Computed values

According to HSE06 on r²SCAN geometries, a Zn atom (bonded to 4 O; 2.62 Å from the defect) at interstitial H (charge -1; as a hydroxyl; nearest metals Ga at 2.4 Å, Zn at 2.6 Å, In at 2.8 Å, Ga at 3.1 Å and Zn at 3.3 Å) in InGaZnO<sub>4</sub> in the amorphous phase (remark: such values missed their lab check; a learned potential made the glass; metals trap two of the electrons, and in HSE06 such forms are almost never as stable as charge +1; includes a lasting rearrangement of the glass) has a quadrupole coupling C_Q of ⁶⁷Zn of 11.6 MHz.

At the PBEsol level, MgO in the rock-salt structure with Be occupying 1 of the 16 Mg sites in the cell ((001) film at -2% biaxial strain, space group Cm, pseudocubic axes a ≤ b, single domain at 0 K and fixed strain) (remark: the same calculation in r2SCAN+rVV10 missed its lab check; r2SCAN+rVV10 misses the rise in permittivity seen in real (Be,Mg)O films) shows a lowest principal static permittivity of 9.31, a middle principal static permittivity of 10.2 and a highest principal static permittivity of 13.0.